{"formula": "(11-20) PdMgO3 surface", "sg": "R3c", "xc": "r²SCAN+rVV10", "surface energy γ [J/m²]": 2.11}